Simulation summary

Calculations on an O atom (neighbours Zn at 1.94 Å (which has 4 O), Zn at 1.95 Å (4 O), In at 2.11 Å (5 O), Zn at 2.33 Å (5 O)) in amorphous InGaZnO4 (defect-free, quenched sample 1, 1 eV broadening, energy scale calibrated to ZnO's measured peak) with r2SCAN with a full core hole (remark: such values missed their lab check; a learned potential made the glass) yield an E_onset (O K-edge, σ = 0.25 Mb) of 531.86 eV, a center of mass of the O K-edge XAS spectrum between 528 and 548 eV of 538.27 eV, a 1st peak energy in O K-XANES (of 2 peaks) of 535.0 eV and an O K-edge photoabsorption peak location (no. 2 of 2) of 542.8 eV.